Task: estimate the PBEsol result for LiNaTeO4 (I-4) (ε_[110] = +1.6%, uniaxial) (remark: without LO-TO splitting).
Answer: highest Γ-point phonon frequency 769 cm⁻¹